Calculated properties

Formula & Space group & Case & Functional & Remark & Result \\
\hline
adsorbate-free Ru(0001) & - & O atom (in MoO2; bonded to Mo) of the adsorbed product of the step MoO2Cl* → MoO2* + Cl* (earlier: MoO2Cl2 dissociates at its bond to Cl), areal coverage of 0.99 per square nanometer & r2SCAN on r2SCAN+rVV10 geometries & the product may have lower forms & net Bader charge of the oxygen atom in the ground state -0.85 e; atoms-in-molecules (AIM) charge on O with the core vacancy present and its charge counted -0.61 e; Bader electron gain ΔN of the adsorbate in response to core ionization (overestimates the transferred charge) 0.95 \\
amorphous InGaZnO4 with 6.9 OH per nm² & - & surface O atom (bonded to H and In; donating an H bond to O; 0.4 Å above the adsorbate-free surface's top heavy atom) beside intact adsorbed SiMe2(NMe2)2, coverage 0.86 per nm² & r2SCAN on r2SCAN+rVV10 geometries & one small patch, and a learned potential made the glass; the surface is metastable, as it has a lower form; a bond of the surface opens & net Bader charge of the oxygen atom in the ground state -1.27 e; atoms-in-molecules (AIM) charge on O with the core vacancy present and its charge counted -0.80 e \\
pristine ($\bar{1}$11) facet of m-ZrO$_2$ & - & surface O atom (bonded to 2 Zr, and to Hf of the adsorbate; 0.1 Å above the adsorbate-free surface's top heavy atom) beside the adsorbed product of the step HfCl4 → HfCl3* + Cl*, areal coverage of 0.75 per square nanometer & r2SCAN on r2SCAN+rVV10 geometries & the product may have lower forms & net Bader charge of the oxygen atom in the ground state -1.28 e; atoms-in-molecules (AIM) charge on O with the core vacancy present and its charge counted -0.79 e \\
hydroxyl-covered monoclinic HfO$_2$($\bar{1}$11) with OH densities of 2.3 nm⁻² (terminal) and 2.3 nm⁻² (bridging) & - & O atom (in C2H6HfO2; bonded to C and Hf, and to Hf of the surface) of the adsorbed product of the step O-H* + O-Hf(OMe)3* → (O)2Hf(OMe)2* + MeOH (earlier: Hf(OMe)4 monomer binds at O-H and loses OMe as MeOH), areal coverage of 0.76 per square nanometer & r2SCAN on r2SCAN+rVV10 geometries & the product may have lower forms & net Bader charge of the oxygen atom in the ground state -1.24 e; atoms-in-molecules (AIM) charge on O with the core vacancy present and its charge counted -0.73 e; Bader electron gain ΔN of the adsorbate in response to core ionization (overestimates the transferred charge) 0.26 \\
α-cristobalite SiO$_2$(101) surface with 4.9 single silanol groups per nm² & - & O atom (in C2HO3Ru; bonded to C; one of 2 alike) of the adsorbed product of the step O-Ru(C5H5)(CO)2* + H2O → O-Ru(OH)(CO)2* + CpH (earlier: RuCpEt(CO)2 binds at O-H and loses Et as C2H6), areal coverage of 0.61 per square nanometer & r2SCAN on r2SCAN+rVV10 geometries & the product may have lower forms & net Bader charge of the oxygen atom in the ground state -1.10 e; atoms-in-molecules (AIM) charge on O with the core vacancy present and its charge counted -0.64 e; Bader electron gain ΔN of the adsorbate in response to core ionization (overestimates the transferred charge) 0.26; range (max − min) of O 1s shifts over like atoms in the initial-state approximation 0.18 eV \\
(2×2) phase of fcc-site O on Ir(111) at 1/4 ML coverage & - & O atom (in C2H3O; bonded to C, and to Ir of the surface) of reacted acetic acid (split into C2H3O (on Ir and O) and OH (on Ir)), areal coverage of 0.98 per square nanometer & r2SCAN on r2SCAN+rVV10 geometries & other products may be lower & net Bader charge of the oxygen atom in the ground state -1.11 e; atoms-in-molecules (AIM) charge on O with the core vacancy present and its charge counted -0.70 e; Bader electron gain ΔN of the adsorbate in response to core ionization (overestimates the transferred charge) 0.61 \\
a-Al$_2$O$_3$ functionalized with OH at 7.2 groups/nm² & - & surface O atom (bonded to H and Al, and to Si of the adsorbate; donating an H bond to Cl; 0.5 Å below the adsorbate-free surface's top heavy atom) beside reacted SiMe2Cl2 (split into C2H6ClSi (on O) and Cl (with no bond to the surface)), areal coverage of 0.90 per square nanometer & r2SCAN on r2SCAN+rVV10 geometries & one small patch, and a learned potential made the glass; the surface is metastable, as it has a lower form; other products may be lower & net Bader charge of the oxygen atom in the ground state -1.54 e; atoms-in-molecules (AIM) charge on O with the core vacancy present and its charge counted -0.93 e \\
bixbyite In2O3 & Ia-3 & Ta on In's site, charge +2, on the In site with 6 O at 2.13 to 2.23 Å, atom: O with 1 Ta at 1.97 Å and 3 In at 2.25 to 2.37 Å, 2.0 Å from the defect & DFT (r2SCAN) & - & net Bader charge on O in the ground state -1.27 e; Bader charge difference Δq of O (defective minus pristine crystal) 0.02 e \\